First-principles data

Within r2SCAN, the neutral point defect V_Ga (site 2 of 2) in ordered In0.625Ga0.375Te (I4/mmm) (32 atoms per supercell) is found to have an electronic density of states near the Fermi level (within about 0.4 eV) of 0.358 states/eV per atom.